First-principles data

[r2SCAN meta-GGA] SrTiGeO5 (P2_1/c, no. 14), at 300 kelvin: cubic forces at classical thermal displacements percent of harmonic = 15, four phonon percent of heat carrying phonons scattering = 7, tunnelling percent of conductivity = 17
[r²SCAN+rVV10] TiSe3 (P21/m), at 600 K: cubic forces at classical thermal displacements percent of harmonic = 26, four phonon percent of heat carrying phonons scattering = 20, tunnelling percent of conductivity = 10
[r2SCAN meta-GGA] Bi2OS2 (Cmc2_1, no. 36), at 300 kelvin: cubic forces at classical thermal displacements percent of harmonic = 18, four phonon percent of heat carrying phonons scattering = 12, tunnelling percent of conductivity = 22
[r2SCAN meta-GGA] Ba2SrY2Cu2PtO10 (C2/m, no. 12), at 600 kelvin: cubic forces at classical thermal displacements percent of harmonic = 22, four phonon percent of heat carrying phonons scattering = 13, tunnelling percent of conductivity = 26
[r²SCAN+U] delafossite AgFeO2 (R-3m), at 300 K: cubic forces at classical thermal displacements percent of harmonic = 19, four phonon percent of heat carrying phonons scattering = 17, tunnelling percent of conductivity = 1
[r2SCAN meta-GGA] AgCr2S4 (Fd-3m), at 600 K: cubic forces at classical thermal displacements percent of harmonic = 28, four phonon percent of heat carrying phonons scattering = 16, tunnelling percent of conductivity = 9
[r²SCAN+rVV10] ordered W0.25Mo0.75Se2 (P-6m2, no. 187), at 600 kelvin: cubic forces at classical thermal displacements percent of harmonic = 18, four phonon percent of heat carrying phonons scattering = 3, tunnelling percent of conductivity = 0.00
[r2SCAN meta-GGA] Cu3TaTe2S2 (Cmm2, no. 35), at 600 kelvin: cubic forces at classical thermal displacements percent of harmonic = 27, four phonon percent of heat carrying phonons scattering = 18, tunnelling percent of conductivity = 3